Computed values

hexagonal KLiBeF4 (space group P63, #173), element: Li by r²SCAN -> volume occupied by the most loosely bound lithium atom -7.6 Å³, ΔM_tot of the cell on removal of one Li atom 1 Bohr magnetons